Computed values

Within vdW-DF2, 3-hexyne adsorbed on bare W(110) (coverage 0.88 per nm², intact) is found to have a shortest bond from adsorbate C to surface W of 2.23 Å.